Calculated properties

crystal & symmetry & system & functional & result \\
\hline
NbCuS$_3$ & P2$_1$/m & - & r2SCAN+rVV10 & DOS within ~0.2 eV of E$_F$ 0.136 states/eV per atom \\
Co3Pt2Cu & C2/m & -1.5% biaxial strain in the (001) plane & DFT-r2SCAN & first-shell Pt bond distance (max.) 2.825 Å; perpendicular strain ε$_⊥$ along the (001) normal 1.705 % \\